Computed values

Crystal; Space group; Case; Functional; Result
Nb3W5; Cmmm; -; PET-OMat-S (machine-learned potential); average volume per atom 17 Å3/atom
Ga5Sb3N6As2; P3m1; with the lattice vectors of Ga5Al3N6As2; DFT (r2SCAN); density of electronic states g(E) within roughly 0.4 eV on either side of the Fermi level 0.164 states/eV per atom